First-principles data

Fe7InN2 in Fm-3m by PBEsol+SOC → density of states N(E) averaged over approximately E$_{F}$ ± 0.4 eV 1.092 states/eV per atom, maximum local spin moment 2.985 Bohr magnetons, largest orbital moment magnitude on any atom 0.107 Bohr magnetons
Ru3Ga2Al in Cmmm, (100) surface, 6.3 Å film by r2SCAN+SOC → density of states N(E) averaged over approximately E$_{F}$ ± 0.2 eV 0.939 states/eV per atom
ordered Ni$_{4}$Zn$_{2.5}$Hg$_{0.5}$Ge in Cmmm, No. 65 by PET-OMat-S (machine-learned potential) → Hill shear modulus 29.47 GPa, Young's modulus E in the Hill approximation 82.71 GPa, highest phonon frequency at q = 0 for the cell used in the calculation 247.7 cm⁻¹, ν$_{VRH}$ 0.404, speed of sound (longitudinal, polycrystalline) 4.408 km/s, transverse elastic wave velocity in the polycrystal 1.773 km/s
CaMg$_{5}$Sn$_{6}$, (010) thin film, film thickness ca. 14 Å, Miller indices {110} in the underlying tetragonal lattice, Ag substitution at the outermost Mg positions by TM (remark: doubtful) → WF 4.27 eV